Calculated properties

| crystal | case | functional | remark | quadrupole coupling eQVzz/h of ⁹¹Zr [MHz] | field-gradient asymmetry η | net spin on the atom (in its Voronoi cell) [electrons] | net s spin on the atom (in its PAW sphere) [electrons] | net p spin on the atom (in its PAW sphere) [electrons] | net d spin on the atom (in its PAW sphere) [electrons] |
|---|---|---|---|---|---|---|---|---|---|
| m-zirconium dioxide | Ti$_{\mathrm{Zr}}$-Sc$_{\mathrm{Zr}}$ associate, charge 0, spin 1/2, about C1 symmetry, nucleus: Zr with 7 O at 2.04 to 2.26 Å, 2.18 Å from the atom with the most spin | hybrid DFT (HSE06) | a lower, rearranged state exists | 14.2 | 0.84 | -0.012 | -0.002 | -0.001 | -0.009 |